Computed values

| Crystal | Space group | Case | Method | Remark | Result |
|---|---|---|---|---|---|
| rhombohedral BaTiO3 | #160 | palladium interstitial defect (Pd_i) | r2SCAN meta-GGA | - | QTAIM charge of the Pd atom with the defect in the +4 charge state 1.04 e; QTAIM charge of the Pd atom with the defect in the +3 charge state 0.94 e; QTAIM charge of the Pd atom with the defect in the +2 charge state 0.78 e; QTAIM charge of the Pd atom with the defect in the +1 charge state 0.49 e; QTAIM charge of the Pd atom with the defect in the 0 charge state 0.16 e |
| w-AlN | - | lithium substituting for aluminum adjacent to yttrium substituting for aluminum (Li_Al–Y_Al), lowest-energy configuration for each charge state | DD-r2SCAN | not checked against measurements | E(−2/−1) - E_VBM 2.48 eV; rate of change with pressure of E_T − E_V for the (-1/-2) level 9 meV/GPa; pressure derivative of the (-1/-2) level depth below the conduction-band minimum 35 meV/GPa |
| cubic Sc2O3 | - | nitrogen substituting for oxygen adjacent to a scandium-site vacancy (N_O–V_Sc), charge -3, C1 symmetry, atom: the defect's N, with 3 Sc as neighbours | r2SCAN meta-GGA | the defect has a further local mode, which wasn't calculated | largest wavenumber from the one-atom partial Hessian (rest of the lattice frozen) 630 cm⁻¹; Einstein wavenumber along the intermediate principal axis (all other atoms fixed) 454 cm⁻¹; lowest principal Einstein frequency of the atom with the rest of the lattice held fixed 293 cm⁻¹ |
| a-TiO2 | - | reaction Ti-O + H2S → Ti-SH + H-O of one molecule with one Ti-O bond, product structure, from one representative bond of length 1.96 Å between the attacked Ti (bound to 6 O) and the departing O (bound to 3 Ti, at 99° and 102° to the bond) | r2SCAN+rVV10 | a learned potential made the glass; other bonds change too; the attacked bond doesn't fully break | interatomic distance from the attacked Ti center to the leaving-group O 2.10 angstrom; distance between the attacked Ti and the S of the molecule 2.65 angstrom; r(S_mol···H_transferred) 2.48 angstrom; distance between the leaving-group oxygen and the transferring hydrogen 1.04 angstrom |
| Lu–Pb pair (neutral atoms, isolated) | - | lowest-energy electronic solution found, vs. two non-interacting atoms | scalar-relativistic ωB97M-V | not checked against measurements | potential energy of interaction with the atoms 1 Å apart 330.8 eV; potential energy of interaction with the atoms 1.1 Å apart 212.5 eV |
| gas-phase proton-transfer reaction Sn(NH2)Cl3 + NH3 → Sn(NH2)2Cl2 + HCl | - | - | ωB97X-D3(BJ) | - | entropy of reaction at 298 K and 1 bar -4.5 J/(mol K); vibrational zero-point term in Δ_rH -7.9 kJ mol⁻¹ |
| a single Pd adatom at a B step (with a triangular microfacet) of Hf(0001) | - | - | transition-state theory on r2SCAN+rVV10 with PBEsol's prefactor | this method missed its lab check on barriers; the slab's magnetism may be an artefact | hop frequency per pathway on the terrace at 25 °C 4.1e+08 s⁻¹; hop frequency per pathway on the terrace at 100 °C 2.3e+09 s⁻¹; hop frequency per pathway on the terrace at 250 °C 1.7e+10 s⁻¹; hop frequency per pathway on the terrace at 400 °C 4.9e+10 s⁻¹ |
| BCl3 adsorbed on GaAs(110) with one OH on each top Ga and one H on each top As | - | coverage 0.74 × 10¹⁴ cm⁻², molecular state | RPBE-D3//r2SCAN+rVV10 | not checked against measurements; the surface is metastable, as it has a lower form; at best metastable, as a reacted form is lower in r2SCAN+rVV10 | adsorption energy, defined as E(adsorbate/surface) − E(surface) − E(free adsorbate) -1.51 eV |
| bare Ir(111) | - | ordered monolayer of the carboxylic acid C7H6O2 (R-COOH → RCOO* + ½ H2, R = phenyl), 3.93 molecules per nm², 2 per cell | rev-vdW-DF2 | not checked against measurements; a thicker slab probably binds a little more strongly | grafting energy per molecule from the vapour onto the ungrafted surface (favourable when negative) -1.14 eV; energy change per unit area on reaction of the gas with the uncoated surface (negative if energy is released) -4.5 eV/nm² |
| HfN | Fm-3m | in shear on (110) along [1-10], other stresses relaxed | r2SCAN meta-GGA | past the first instability in r2SCAN | Hf-N bond length (most elongated bond of this type) under a shear strain of 10.5% 2.405 angstrom; Hf-N bond length (most elongated bond of this type) under a shear strain of 14% 2.465 angstrom; Hf-N bond length (most elongated bond of this type) under a shear strain of 16.2% 2.506 angstrom; Hf-N bond length (most elongated bond of this type) under a shear strain of 17.5% 2.530 angstrom; Hf-N bond length (most elongated bond of this type) under a shear strain of 19.2% 2.564 angstrom; Hf-N bond length (most elongated bond of this type) under a shear strain of 21% 2.597 angstrom |
| ordered Hf0.5Zr0.5O2 | #7 | carbon substituting for oxygen adjacent to silicon substituting for hafnium (C_O–Si_Hf), polar orthorhombic phase, Hf and Zr in alternate (001) planes, charge -1, spin 1/2, on the O site with 2 Hf and 2 Zr at a mean 2.19 Å, about C1 symmetry, nucleus: O with 1 Si at 1.68 Å and 2 Zr at 2.07 to 2.27 Å, 2.64 Å from the atom with the most spin | HSE06 hybrid DFT | this charge is never the stable one | isotropic hyperfine interaction with the oxygen-17 nucleus -13.4 MHz; anisotropic ¹⁷O hyperfine coupling constant b (A∥ = a + 2b) -4.81 MHz; oxygen-17 quadrupole coupling constant (QCC) 3.21 MHz; quadrupole asymmetry parameter 0.82; spin density integrated over the atom's Voronoi cell 0.031 electrons; net s-electron spin within the atom's projector augmented-wave sphere 0.002 electrons |
| gas-phase protolysis Rh(CH2CHCHCH2)Cp + CH3C(O)OH → Rh(CH2CHCHCH2)(CH3C(O)O) + CpH | - | - | r2SCAN-D4//ωB97X-D3(BJ) | the same calculation in ωB97M-V missed its lab check on activation energies; the saddle lies below the separated products | H(TS) − H(separated reactants) at 298 K on the singlet (S = 0) surface 86.2 kJ mol⁻¹ |
| AlAs | F-43m | recoiling As atom, bonded to 4 Al, 144-atom cell at 0 K, kicked about 3° off [110], 33° from pointing at a bonded neighbour, on a line that passes 0.2 Å from the As atom 4.0 Å ahead, one trajectory after a recoil of 32.6 eV | RPBE on r2SCAN geometries | not checked against measurements | E_stored (relaxed defect configuration) 5.06 eV |
| amorphous In2O3 | - | O atom (neighbours In at 2.15 Å (which has 6 O), In at 2.20 Å (5 O), In at 2.25 Å (6 O), In at 2.28 Å (6 O)), pristine, quenched model 6 | HSE06 ΔSCF on r2SCAN geometries | not checked against measurements; a learned potential made the glass | ΔE_B(O 1s) with respect to the pristine-film O average 0.10 eV |
| a Si dangling bond (backed by two Si and one O) near the interface of Al2O3 on Si(001) | - | 0.6 Å into the Si from interface 1, the upper (001) face of Si against Al2O3, total charge 0, reaction: among the atoms of Si-H + HCl, a step that breaks Si-H and O-H and forms Si-Cl, Al-O and H-H | r2SCAN+rVV10 + transition-state theory with a kT/h prefactor | one path at one site in one model; a more direct path may be much lower; the products have a lower arrangement; not checked against measurements | base-10 logarithm of the reverse rate constant (s⁻¹) including zero-point energy at 125 °C 5.0; base-10 logarithm of the reverse rate constant (s⁻¹) including zero-point energy at 400 °C 8.5 |
| near-interface interstitial H atom in the Si3N4-on-GaN(1-100) stack | - | 5.8 Å into the GaN from interface 2, bonded to 1 Ga + 1 N at charge +1, bonded to 3 Ga at charge -1, Fermi level at the VBM of GaN, against H2 molecules | r2SCAN meta-GGA | one site in one model; the H stays a proton, with its electrons on the stack's own atoms; not checked against measurements | ΔE_f, charge state 0 2.84 eV |
| gas-phase dissociation GeH3(NMe2)⁺ → GeH3 + NMe2⁺ (rearranged) | - | - | ωB97M-V//ωB97X-D3(BJ) | not checked against measurements | energy change on dissociation at 0 K 1.02 eV |
| Si0.5Ge0.5(100)-(2×1) with its dimer atoms each bearing one Cl | - | etch step (*Ge)(*Si)(*SiCl)GeCl + Cl(g) → (*Si)(*SiCl)GeCl2 + *Ge• (Cl• breaking the Ge-Ge back bond), at a site where one Ge atom starts bonded to Cl at 2.16, Si at 2.41, Si at 2.47, Ge at 2.44 Å, 1.22 nm² cell | r2SCAN+rVV10 | a structure isn't fully relaxed; its electronic state is in doubt; one random arrangement of the alloy; other bonds change too; the saddle may be that of another motion | zero-point correction to the activation barrier (from an intermediate) -0.02 eV |
| monoclinic HfO2 | P21/c | La on Hf's site next to W on Hf's site, charge 0, spin 1/2, about C1 symmetry, nucleus: La with 7 O at 2.25 to 2.44 Å, part of the defect, 3.36 Å from the atom with the most spin | PBEsol on HSE06 geometries | hardly checked against measurements for such a metal; the isotropic part lacks core polarization | isotropic part of the ¹³⁹La hyperfine tensor 15.8 MHz; anisotropic ¹³⁹La hyperfine coupling constant b (A∥ = a + 2b) 1.74 MHz |
| initially bare rutile SnO2(110), after replacing 2.3 O per nm² by S | - | 1.29 nm² surface cell | rev-vdW-DF2//r2SCAN+rVV10 | sensitive to the slab's thickness | shift of the vacuum level from the unmodified surface, relative to the potential deep in the slab 0.01 eV |
| gaseous CrO2 | - | name: chromium dioxide | G0W0@ωB97X-D3(BJ)//ωB97X-D3(BJ) | not checked against measurements | E_B of occupied level 1 (numbered from the HOMO, degenerate levels grouped) 10.2 eV; E_B of occupied level 2 (numbered from the HOMO, degenerate levels grouped) 10.9 eV; E_B of occupied level 3 (numbered from the HOMO, degenerate levels grouped) 11.2 eV; E_B of occupied level 4 (numbered from the HOMO, degenerate levels grouped) 11.8 eV; E_B of occupied level 5 (numbered from the HOMO, degenerate levels grouped) 12.3 eV; E_B of occupied level 6 (numbered from the HOMO, degenerate levels grouped) 13.0 eV |
| gas-phase protolysis MoH2(EtCp)2 + HCOOH → MoH2(EtCp)(HCOO) + EtCpH | - | EtCpH: 1-ethylcyclopentadiene | ωB97X-D3(BJ) | - | activation entropy at 298 K and 1 bar relative to the separated reactants on the singlet surface -178.8 J/(mol K); ZPE contribution to ΔH‡ relative to the separated reactants on the singlet surface 1.1 kJ mol⁻¹ |
| the intermediate in the aqueous oxidation of the Si-Si bond of SiH-Si at a corner of a ten-atom cage cut from silicon and capped with H, as on a (111) face (a cluster model of silicon) by H2O2 with NH3 | - | 3 further explicit waters, etchant at 1 mol/L, its parts already together, multistep oxidation; at this point: with the bond whole | ωB97M-V/SMD//B3LYP-D4 | - | Si–Si(leaving group) Wiberg bond index 0.92; intrinsic atomic orbital (IAO) charge on the Si center -0.01 e; partial charge on the leaving silicon from intrinsic atomic orbital analysis 0.50 e |
| H-transfer step from adsorbed CH2NH2 to the Pt(111) surface, CH2NH2* → CH2NH* + H* | - | - | rev-vdW-DF2 | this method missed its lab check | intrinsic activation energy of the surface step, from the adsorbed reactant 1.27 eV |
| Al transport along the coincidence interface of Mo(110) with TiN(111), Ti-terminated | - | 14:13 supercell match, relative rotation 0.8°, with the strain (0.2% and -2.7%) applied to TiN | DFT (PBEsol) | the same calculation in r2SCAN missed its lab check; an idealized interface | E_seg relative to the most stable bulk Mo site (negative = bound) -0.10 eV |
| MgZnO2 (space group 26, Pmc2₁) with an Sb concentration of 6.6×10²⁰ cm⁻³ on Zn sites (3.12% of them) | - | ordered alloy, neutral dopant supercell, cell not relaxed after doping (undoped r2SCAN lattice), m site, no spin-orbit | LAK on r2SCAN geometries | not checked against measurements; another form is close in energy, and other methods may prefer it; one dopant per cell can't show mixed charge states | free-electron-to-donor ratio n/N_D 1 |
| amorphous In-Zn oxide (In:Zn = 1:1) | - | H on metal at interstitial H (charge -1) | LAK on r2SCAN geometries | such values missed their lab check, which had only other elements; a learned potential made the glass; some sites may ionize in a larger cell; some sites aren't minima in HSE06; some sites include a lasting rearrangement of the glass; most sites probably have a lower form | absolute ²H quadrupole coupling constant C_Q, averaged over 29 sites 0.057 MHz; smallest absolute ²H quadrupole coupling constant C_Q among 29 sites 0.031 MHz; highest absolute value of C_Q(²H) across 29 sites 0.096 MHz; ²H C_Q magnitude std. dev. (1σ, 29 sites) 0.016 MHz; mean abs(C_Q) of ²H over 4 sites coordinated by 1 In 0.051 MHz; mean abs(C_Q) of ²H over 5 sites coordinated by 2 In 0.054 MHz |
| OH-terminated α-cristobalite SiO2(101) bearing 4.9 single Si–OH groups per square nanometer | - | surface O atom (bonded to Si, and to Si of the adsorbate; 0.1 Å above the adsorbate-free surface's top heavy atom) beside the adsorbed product of the step O-SiMe2(NMe2)* + O3 → O-SiMe(NMe2)(OOOMe)* (earlier: SiMe2(NMe2)2 binds at O-H and loses NMe2 as HNMe2), surface coverage 0.61 nm⁻² | HSE06 ΔSCF on r2SCAN+rVV10 geometries | its lab check passed, but had no case like this; the product may have lower forms | BE(O 1s) relative to E_vac of the surface prior to adsorption (single-line experimental calibration) 537.74 eV; O 1s CLS relative to the substrate component -0.21 eV |
| the reaction MoOBr* → MoBr* + O* on Si-terminated Mo3Si(110) precovered with 17.7 Si per nm² | - | 1.35 nm² cell | harmonic transition-state theory on r2SCAN+rVV10//rev-vdW-DF2 | the same calculation in rev-vdW-DF2 missed its lab check on clean surfaces' barriers; the surface itself rearranges; an adsorbed state may be short-lived; the saddle has no imaginary mode on a rigid slab; the search may have missed a lower arrangement of the layer | base-10 logarithm of the per-site reverse rate constant in s⁻¹ at 300 °C and unit coverages -0.9 |
| Si-N cleavage by F⁻(aq) + NH4⁺(aq) in Si(OH)3-NHSi(OH)3 (SiN cluster model) | - | reactants plus 3 explicit H2O, preformed etchant complex conc. 1 M, associative mechanism | PBE0-D3(BJ)/SMD//B3LYP-D4 | this method missed its lab check | ΔG_PC relative to isolated reactants (T = 25 °C) -27.6 kJ mol⁻¹ |
| [Ce(C5H8NO2)(H2O)7]2+ (solvent: water) | - | tricapped trigonal prismatic, doublet, ligand bound by 1 amine N and 1 carboxyl O; ligand, in any protonation state: L-prolinate | B3LYP-D4/C-PCM with no outer waters | - | max. harmonic vib. freq. 3844 cm⁻¹ |
| reactant complex of the gas-phase oxidative addition Ir(EtCp) + HBr → IrH(EtCp)Br | - | spin multiplicity 3 | PW6B95-D3(BJ)//ωB97X-D3(BJ) | not checked against measurements; strong spin-orbit coupling is left out | enthalpy at 298 K with respect to the infinitely separated reactants -94.7 kJ mol⁻¹ |